Calculated properties

## Hf3Pd intermetallic (space group Cmcm)
DFT (r2SCAN) results
majority-minus-minority spin polarisation of the current: 0.00 %
lowest Drude plasma frequency in any crystal direction: 1.97 eV
max. eigenvalue of the ω_p tensor: 2.98 eV
resistivity × mean free path (ρλ): 20.8 10⁻¹⁶ Ω m²
product of bulk resistivity and mean free path along the most favourable axis: 13.9 10⁻¹⁶ Ω m²
resistivity × electron MFP, worst axis: 29.8 10⁻¹⁶ Ω m²

## thorium germanide Th3Ge2 (space group P4/mbm)
DFT (r2SCAN) results
rigidity modulus: 47 GPa
Young's modulus: 120 GPa

## As4S3 (space group R3m), temperature: 600, bands: hse06, carriers: holes, doping: 21
strained cells' levels (r2SCAN, without spin-orbit coupling) results
deformation potential constant for holes: 1.2 eV

## scandium tin sulfide Sc2SnS5 (space group C2/m)
a learned potential, at 300 K with vibrations, on a structure that the potential relaxed and DFT didn't results
volume at 300 K from a machine-learned potential including vibrational effects: 22.42 Å3/atom

## Li11Ga2Al7 intermetallic (space group R-3m)
r2SCAN, for the best-conducting or the mean polarisation results
remark: above a zero of ε1 at 0.87 eV that is too damped to count
energy of the first plasmon for the polarisation of highest conductivity or averaged over polarisations: 13.21 eV

## magnesium telluride MgTe (space group P-6m2)
Boltzmann transport in two models of scattering (r2SCAN's bands fitted to HSE06's, with spin-orbit coupling) results
two-signed Seebeck coefficient S (T = 600 K): 0.0 μV/K

## yttrium scandium titanium boride YSc2Ti3B12 (space group P6/mmm)
DFT (PBEsol) results
room-temperature resistivity: 7.6 μΩ cm

## CuCdAl3Sb4 (space group P-43m)
hybrid DFT (HSE06) results
calculated bandgap energy: 0.00 eV

## RbAgIn2Se4 (space group R-3m), temperature: 300
Boltzmann equation in PET-MAD, on a structure that the potential relaxed and DFT didn't results
wave-like tunneling fraction of κ_L at 300 K from the Boltzmann transport equation with a machine learning potential: 33.30 %
relative contribution of four-phonon processes to the scattering of heat-carrying modes at 300 K, from the Boltzmann transport equation with a machine-learned potential: 16.4 %
phonon mean free path at 50% cumulative lattice thermal conductivity at 300 K (BTE, machine-learning potential): 2.7 nm
κ_L along a at 300 K (MLIP, BTE): 0.97 W/m·K
BTE-calculated LTC along the b axis at 300 K using a machine-learning force field (MLFF): 0.97 W/m·K
lattice thermal conductivity κ_L in the c direction at 300 K from the phonon BTE with a machine learning interatomic potential: 0.56 W/m·K

## beryllium phosphide BeP2 (space group I-42d)
hybrid DFT (HSE06) results
calculated bandgap energy: 0.45 eV

## ruthenium iridium beryllium silicide Ru2Ir2BeSi2 (space group Pnma)
DFT (PBEsol) results
volume per atom: 12.2 Å3/atom

## silver indium aluminum oxide Ag3In2AlO6 (space group C2/m)
DFT (r2SCAN) results
formation energy from the elements: -1.53 eV atom⁻¹

## Cs2CeO3 (space group Cmc21)
DFT (r2SCAN) results
density ρ: 5.22 g/cm³
energy relative to competing phases: -37 meV atom⁻¹
cohesive energy (E_coh): 4.83 eV atom⁻¹

## La3Ti2Ge4N11 (space group P4bm)
hybrid DFT (HSE06) results
calculated bandgap energy: 3.65 eV

## strontium lanthanum aluminum oxide Sr2LaAlO5 (space group P2_1/c), temperature: 300
hybrid DFT (HSE06) results
lattice thermal conductivity along the c axis at 300 K (BTE, HSE06): 2.33 W/m·K

## vanadium tungsten oxide VW6O12 (space group R-3)
r2SCANh results
formation energy from the elements: -2.04 eV atom⁻¹